We ran r2SCAN linear response, Monte Carlo on Fe8Ga (R-3) (transition: Curie) and found that its Curie temperature by linear response is 1539 K.